1. α-In2Se3-type In2SeTe2 QL, atomic order Se-In-Te-In-Te (bottom first), the polar form is the one with its fourfold metal below, lowest form kept from a search in a 1×1 cell, on the polar form's lattice, space group Cm: r2SCAN+rVV10 (remark: not checked against measurements; rough, as the gap is nearly or fully closed; only roughly relaxed, and may have returned to the polar or another known form) total-energy difference E − E(polar) 0.00 meV per 5-atom cell, absolute value of the vacuum-level step across it 0.81 V, vertical distance between the topmost and bottommost atoms 7.21 Å
2. interstitial O atom in the vicinity of the a-ZrO2/a-SiO2 interface, d = 0.4 Å into a-ZrO2 (interface 1), coordination 1 O + 1 Zr for charge +2 and 1 Si + 1 Zr for charge -2: HISS (remark: one site in one model; shallow levels aren't counted; includes a wider rearrangement of the stack) stable charge state at the VBM of amorphous ZrO2 2 e, stable charge state at the CBM of amorphous ZrO2 -2 e
3. Rh solute at the Σ5(310)[001] STGB in fcc Cu, one segregated atom for every 0.81 nm² of boundary: DFT (PBEsol) (remark: only its sign in r2SCAN was checked against measurements) Rice-Wang embrittlement energy per solute atom, signed negative for embrittlers and positive for cohesion enhancers, solute not redistributed after cleavage 0.75 eV
4. a-InGaZnO (In:Ga:Zn = 1:4:1), O atom (bonded to 3 Ga; 3.75 Å from the defect) at an O vacancy (charge +2; the missing O was bonded to 3 Ga; nearest metals Ga at 2.4 Å, Ga at 2.7 Å, Ga at 2.9 Å, Ga at 3.3 Å and Ga at 3.5 Å): LAK on r2SCAN geometries (remark: such values missed their lab check; a learned potential made the glass) NQCC C_Q for ¹⁷O 5.83 MHz